First-principles data

| crystal | space group | method | lattice constant a [Å] | lattice constant c [Å] | density [g/cm³] | mean distance to the nearest neighbour [Å] |
|---|---|---|---|---|---|---|
| rhombohedral RaSrSe₂ | R3̄m | hybrid DFT (HSE06) | 4.624 | 22.77 | 5.571 | 3.234 |